1. hydroxyl-terminated α-Al2O3(0001) (15.3 μ-OH/nm²), band of the C-C stretch of CH bonded to two C and Ru (mixed with the bend of CH bonded to two C and Ru; the lower in wavenumber of 2 such; 2 modes per cell) at the reacting site after the step O-H* + Ru(EtCp)2 → O-Ru(EtCp)* + EtCpH, 1.4 nm² cell: rev-vdW-DF2 (remark: not checked against measurements; the product may have lower forms) surface-normal component of the infrared intensity per cell 0.3 km/mol